## TiTa₃N₄ in Pm-3m, #221
r2SCAN results
volume per atom: 10.4 Å³ per atom

## Co2MnO5(OH) in Pmn21
r2SCAN, at 300 K with vibrations results
vibrationally corrected r²SCAN volume at room temperature: 8.09 Å³ per atom

## Fe₃Sb₂ in P2₁/m, #11
r2SCAN+rVV10 results
largest site-resolved magnetic moment: 2.87 Bohr magnetons
volume magnetization μ0M: 1.07 T
absolute DOS spin polarization at EF: 28 %
E(lowest non-FM order) − E(FM): 15 meV per magnetic atom

## BaLaSbO5 in C2/m, no spin
r2SCAN results
volume per atom: 15.7 Å³ per atom

## YNiGaS4 in P4122
r2SCAN+rVV10 results
volume per atom: 20.0 Å³ per atom

## germanium in I-42d, #122
r2SCAN results
crystallographic density Dx: 5.81 g/cm3
formation energy with respect to competing phases: 240 meV/atom
E_coh: 3.64 eV per atom
experimental value: Ge (diamond, Fd-3m): density 5.36 g/cm³ (293 K), cohesive energy 3.85 eV per atom (0 K)

## ScSiBi₄ in C2/m, #12
r2SCAN+rVV10 results
formation energy: -0.23 eV per atom

## θ-CuGa₂
r2SCAN results
total magnetic moment per atom: 0.00 μB/atom